{"compound": "Be₁₁YbSe₁₂", "space_group": "P31m, No. 157", "method": "HSE06", "total magnetic moment per atom [μB per atom]": 0.00}
{"compound": "W₃HfNiO₁₂", "space_group": "P2₁3, No. 198", "method": "HSE06", "total magnetic moment per atom [μB per atom]": 0.00}
{"compound": "InAuZn₂S₄", "space_group": "R3̄m, No. 166", "method": "r2SCAN", "total magnetic moment per atom [μB per atom]": 0.00}
{"compound": "SnHf₁₀O₂₁", "space_group": "P1̄, No. 2", "method": "r2SCAN", "total magnetic moment per atom [μB per atom]": 0.00}
{"compound": "Fe₅LiAs₄", "space_group": "C2/m, No. 12", "method": "r2SCAN", "total magnetic moment per atom [μB per atom]": 0.00}
{"compound": "FeNbAs", "space_group": "F4̄3m, No. 216", "method": "r2SCAN", "total magnetic moment per atom [μB per atom]": 0.00}
{"compound": "CsSc6Ir5PtAl2Te2", "space_group": "P-4m2", "method": "r2SCAN", "total magnetic moment per atom [μB per atom]": 0.00}
{"compound": "CsCuTiSeS2", "space_group": "Pnma", "method": "r2SCAN+rVV10", "total magnetic moment per atom [μB per atom]": 0.00}
{"compound": "NiGeO₆H₆", "space_group": "P2₁, No. 4", "method": "r2SCAN+U", "remark": "the magnetic order is undecided", "total magnetic moment per atom [μB per atom]": 0.14}
{"compound": "Rh2FeAl", "space_group": "Fm-3m", "method": "r2SCAN", "total magnetic moment per atom [μB per atom]": 1.13}
{"compound": "Bi₃Co", "space_group": "P2₁/c, No. 14", "method": "r2SCAN", "total magnetic moment per atom [μB per atom]": 0.00}
{"compound": "Cu₃AsSe₄", "space_group": "I4̄2m, No. 121", "method": "r2SCAN", "total magnetic moment per atom [μB per atom]": 0.00}
{"compound": "orthorhombic beryllium silicon nitride", "method": "r2SCAN+rVV10", "total magnetic moment per atom [μB per atom]": 0.00}
{"compound": "PtSeCl", "space_group": "Pmmn, No. 59", "method": "rev-vdW-DF2", "total magnetic moment per atom [μB per atom]": 0.00}
{"compound": "Sn₃In₄Ni₇", "space_group": "P6/m, No. 175", "method": "r2SCAN", "total magnetic moment per atom [μB per atom]": 0.00}
{"compound": "Zr₂GaAsS₂", "space_group": "P4̄m2, No. 115", "method": "r2SCAN", "total magnetic moment per atom [μB per atom]": 0.00}
{"compound": "InGeTe", "space_group": "R3̄m, No. 166", "method": "r2SCAN+rVV10", "total magnetic moment per atom [μB per atom]": 0.00}
{"compound": "RuBaO₄", "space_group": "I4₁/a, No. 88", "method": "r2SCAN", "total magnetic moment per atom [μB per atom]": 0.00}
{"compound": "Th₄Ga₄Na₂N₅", "space_group": "P3̄m1, No. 164", "method": "r2SCAN+rVV10", "total magnetic moment per atom [μB per atom]": 0.00}
{"compound": "AlMgB₄", "space_group": "P6/mmm, No. 191", "method": "r2SCAN+rVV10", "total magnetic moment per atom [μB per atom]": 0.00}
{"compound": "Cd2TiGeO6", "space_group": "P21/c", "method": "r2SCAN", "total magnetic moment per atom [μB per atom]": 0.00}
{"compound": "Nb₄CuNa₃O₁₂", "space_group": "R3̄, No. 148", "method": "r2SCAN", "total magnetic moment per atom [μB per atom]": 0.00}
{"compound": "SnLa₃C", "space_group": "Pnma, No. 62", "method": "r2SCAN", "remark": "the magnetic order is undecided", "total magnetic moment per atom [μB per atom]": 0.11}
{"compound": "zinc tellurite (ZnTeO₃)", "space_group": "Pnma, No. 62", "method": "r2SCAN+rVV10", "total magnetic moment per atom [μB per atom]": 0.00}